First-principles data

With r2SCAN, we obtain for Y3Pt2Ge3 (Cmcm) an atomic volume of 20.4 Å3/atom.

With r²SCAN+rVV10, we obtain for a (100) slab of CsB₂C₄N (Amm2) (remark: may be polar) a surface energy per unit area of 0.63 J/m^2.

Calculations on the (111) surface of Ga6AlAs4Te4 (F-43m) with r²SCAN+rVV10 yield a surface energy per unit area of 0.55 J/m^2.

Calculations on PrC₁₂Br₂ (Pmm2) with r²SCAN+rVV10 yield an E_f of -0.37 eV/atom.